When the CHCH2CH2C/Ir(111) adsorption system is calculated with rev-vdW-DF2, the closest C(ads)–Ir(surf) contact is 1.98 Å, the longest C-C bond length in the adsorbate is 1.54 Å and the longest intra-adsorbate C-H bond length is 1.11 Å.